Simulation summary

In2NP [P3m1] / DFT (LDA) / DOS within ~0.2 eV of EF 0.131 states/eV per atom